{"compound": "CeBeN₂", "space_group": "I-42d, tetragonal", "method": "r2SCAN", "net magnetic moment μ [μ_B/atom]": 0.00}
{"compound": "CuFe3O6", "space_group": "Pc", "method": "r2SCAN", "net magnetic moment μ [μ_B/atom]": 0.00}
{"compound": "CaNi", "space_group": "Pm-3m, cubic", "method": "r2SCAN", "net magnetic moment μ [μ_B/atom]": 0.10}
{"compound": "Pd₄Sn₇Bi", "space_group": "C2/c, monoclinic", "method": "r2SCAN", "net magnetic moment μ [μ_B/atom]": 0.00}
{"compound": "Na₂CuFeO₄", "space_group": "P4₂/m, tetragonal", "method": "r²SCAN+U", "net magnetic moment μ [μ_B/atom]": 0.00}
{"compound": "Be₅Ga₄B₆S₂₀", "space_group": "I-4, tetragonal", "method": "HSEsol", "net magnetic moment μ [μ_B/atom]": 0.00}
{"compound": "dolomite-type MgSn(BO₃)₂", "method": "HSE06", "net magnetic moment μ [μ_B/atom]": 0.00}
{"compound": "PrTi₃Bi₄", "space_group": "Fmmm, orthorhombic", "method": "r2SCAN", "remark": "4f moments left out", "net magnetic moment μ [μ_B/atom]": 0.00}
{"compound": "Li₂TiO₃ (lithium metatitanate)", "space_group": "Cmc2₁, orthorhombic", "method": "HSE06", "net magnetic moment μ [μ_B/atom]": 0.00}
{"compound": "SrHg₂F₆", "space_group": "P-6, hexagonal", "method": "r²SCAN+rVV10", "net magnetic moment μ [μ_B/atom]": 0.00}
{"compound": "BaPb2I6", "space_group": "R-3", "method": "r²SCAN+rVV10", "net magnetic moment μ [μ_B/atom]": 0.00}
{"compound": "Ru2NbO6", "space_group": "P42/mnm", "method": "r2SCAN", "net magnetic moment μ [μ_B/atom]": 0.00}